Simulation summary

crystal & symmetry & functional & crystallographic density Dx [g/cm³] & decomposition energy (negative if stable) [meV/atom] & cohesion energy [eV/atom] \\
\hline
Ba5(BO3)3Br & P21 & r2SCAN+rVV10 & 4.98 & 23 & 6.20 \\